Cs2SnCl4I2 [I4/mmm]
functional: PET-MAD-S 1.6+D3(BJ) (machine-learned potential)
elastic constant C44: 10.24 GPa
Voigt-Reuss-Hill Poisson ratio ν_VRH: 0.271
isotropic aggregate V_P: 2.441 km/s
polycrystalline transverse sound velocity: 1.369 km/s
Debye temperature Θ_D from the average sound velocity: 138.8 K

Hg3S2Se [P-4m2]
functional: MACE-MPA-0 (machine-learned potential)
elastic constant C44: 21.94 GPa
Voigt-Reuss-Hill Poisson ratio ν_VRH: 0.358
isotropic aggregate V_P: 2.965 km/s
polycrystalline transverse sound velocity: 1.394 km/s
Debye temperature Θ_D from the average sound velocity: 153.1 K

Hg6SSeTe4 [P3m1]
functional: Stillinger-Weber (force field)
elastic constant C44: 14.35 GPa
Voigt-Reuss-Hill Poisson ratio ν_VRH: 0.348
isotropic aggregate V_P: 2.902 km/s
polycrystalline transverse sound velocity: 1.401 km/s
Debye temperature Θ_D from the average sound velocity: 149.1 K

Ta7VAu4 [I4mm]
functional: PET-OMat-S (machine-learned potential)
elastic constant C44: 60.38 GPa
Voigt-Reuss-Hill Poisson ratio ν_VRH: 0.365
isotropic aggregate V_P: 3.957 km/s
polycrystalline transverse sound velocity: 1.825 km/s
Debye temperature Θ_D from the average sound velocity: 235.4 K